## L21 Ni₂MnGa
DFT-r2SCAN results
transport spin polarization (negative if minority spins dominate): 61 %
lowest Drude plasma frequency in any crystal direction: 6.73 eV
largest plasma energy ħω_p along any direction: 6.73 eV
product of bulk resistivity and electron mean free path: 7.1 10⁻¹⁶ Ω m²
product of bulk resistivity and mean free path along the most favourable axis: 7.1 10⁻¹⁶ Ω m²
ρ_0λ along the worst transport axis: 7.1 10⁻¹⁶ Ω m²

## UPd₂Al₃ (P6/mmm)
DFT-r2SCAN results
transport spin polarization (negative if minority spins dominate): 0.00 %
lowest Drude plasma frequency in any crystal direction: 3.42 eV
largest plasma energy ħω_p along any direction: 4.52 eV
product of bulk resistivity and electron mean free path: 20.7 10⁻¹⁶ Ω m²
product of bulk resistivity and mean free path along the most favourable axis: 17.0 10⁻¹⁶ Ω m²
ρ_0λ along the worst transport axis: 23.2 10⁻¹⁶ Ω m²

## ThCu₂ (P6/mmm)
DFT-r2SCAN results
transport spin polarization (negative if minority spins dominate): 0.00 %
lowest Drude plasma frequency in any crystal direction: 3.95 eV
largest plasma energy ħω_p along any direction: 5.22 eV
product of bulk resistivity and electron mean free path: 12.5 10⁻¹⁶ Ω m²
product of bulk resistivity and mean free path along the most favourable axis: 10.8 10⁻¹⁶ Ω m²
ρ_0λ along the worst transport axis: 18.2 10⁻¹⁶ Ω m²

## D022 NbAl₃ (I4/mmm)
DFT-r2SCAN results
transport spin polarization (negative if minority spins dominate): 0.00 %
lowest Drude plasma frequency in any crystal direction: 1.54 eV
largest plasma energy ħω_p along any direction: 1.76 eV
product of bulk resistivity and electron mean free path: 77.6 10⁻¹⁶ Ω m²
product of bulk resistivity and mean free path along the most favourable axis: 63.7 10⁻¹⁶ Ω m²
ρ_0λ along the worst transport axis: 87.0 10⁻¹⁶ Ω m²

## FeCo2 (I4/mmm)
DFT-r2SCAN results
transport spin polarization (negative if minority spins dominate): 65 %
lowest Drude plasma frequency in any crystal direction: 7.01 eV
largest plasma energy ħω_p along any direction: 7.30 eV
product of bulk resistivity and electron mean free path: 7.4 10⁻¹⁶ Ω m²
product of bulk resistivity and mean free path along the most favourable axis: 6.8 10⁻¹⁶ Ω m²
ρ_0λ along the worst transport axis: 9.0 10⁻¹⁶ Ω m²

## ordered NiGe₀.₂₅Si₀.₇₅ (P2₁/m)
DFT-r2SCAN results
transport spin polarization (negative if minority spins dominate): 0.00 %
lowest Drude plasma frequency in any crystal direction: 4.65 eV
largest plasma energy ħω_p along any direction: 5.59 eV
product of bulk resistivity and electron mean free path: 13.2 10⁻¹⁶ Ω m²
product of bulk resistivity and mean free path along the most favourable axis: 10.9 10⁻¹⁶ Ω m²
ρ_0λ along the worst transport axis: 16.7 10⁻¹⁶ Ω m²

## TaNiGe (Pnma)
DFT-r2SCAN results
transport spin polarization (negative if minority spins dominate): 0.00 %
lowest Drude plasma frequency in any crystal direction: 2.60 eV
largest plasma energy ħω_p along any direction: 3.38 eV
product of bulk resistivity and electron mean free path: 19.6 10⁻¹⁶ Ω m²
product of bulk resistivity and mean free path along the most favourable axis: 14.3 10⁻¹⁶ Ω m²
ρ_0λ along the worst transport axis: 24.1 10⁻¹⁶ Ω m²

## Zn₅Al₇ (Pmm2)
DFT-r2SCAN results
transport spin polarization (negative if minority spins dominate): 0.00 %
lowest Drude plasma frequency in any crystal direction: 8.66 eV
largest plasma energy ħω_p along any direction: 9.69 eV
product of bulk resistivity and electron mean free path: 7.8 10⁻¹⁶ Ω m²
product of bulk resistivity and mean free path along the most favourable axis: 7.3 10⁻¹⁶ Ω m²
ρ_0λ along the worst transport axis: 8.4 10⁻¹⁶ Ω m²

## PuNi3-type YIr₃
DFT-r2SCAN results
transport spin polarization (negative if minority spins dominate): 0.00 %
lowest Drude plasma frequency in any crystal direction: 2.97 eV
largest plasma energy ħω_p along any direction: 3.39 eV
product of bulk resistivity and electron mean free path: 14.7 10⁻¹⁶ Ω m²
product of bulk resistivity and mean free path along the most favourable axis: 13.3 10⁻¹⁶ Ω m²
ρ_0λ along the worst transport axis: 15.5 10⁻¹⁶ Ω m²

## YCo2Si2 (I4/mmm)
DFT-r2SCAN results
transport spin polarization (negative if minority spins dominate): 0.00 %
lowest Drude plasma frequency in any crystal direction: 3.47 eV
largest plasma energy ħω_p along any direction: 5.08 eV
product of bulk resistivity and electron mean free path: 14.9 10⁻¹⁶ Ω m²
product of bulk resistivity and mean free path along the most favourable axis: 10.8 10⁻¹⁶ Ω m²
ρ_0λ along the worst transport axis: 18.3 10⁻¹⁶ Ω m²

## Lu₂ScNi₉ (R3m)
DFT-r2SCAN results
transport spin polarization (negative if minority spins dominate): 3 %
lowest Drude plasma frequency in any crystal direction: 2.48 eV
largest plasma energy ħω_p along any direction: 3.14 eV
product of bulk resistivity and electron mean free path: 15.9 10⁻¹⁶ Ω m²
product of bulk resistivity and mean free path along the most favourable axis: 14.7 10⁻¹⁶ Ω m²
ρ_0λ along the worst transport axis: 19.1 10⁻¹⁶ Ω m²

## ScMn₂Al₅ (I4/mmm)
DFT-r2SCAN results
transport spin polarization (negative if minority spins dominate): 0.00 %
lowest Drude plasma frequency in any crystal direction: 1.36 eV
largest plasma energy ħω_p along any direction: 3.36 eV
product of bulk resistivity and electron mean free path: 24.5 10⁻¹⁶ Ω m²
product of bulk resistivity and mean free path along the most favourable axis: 17.6 10⁻¹⁶ Ω m²
ρ_0λ along the worst transport axis: 109.8 10⁻¹⁶ Ω m²